First-principles data

Calculations on Bi2OS2 (space group P4/nmm) with a fit to the RPA's screening (on r²SCAN's bands) yield a screening parameter of 1.23 Å⁻¹.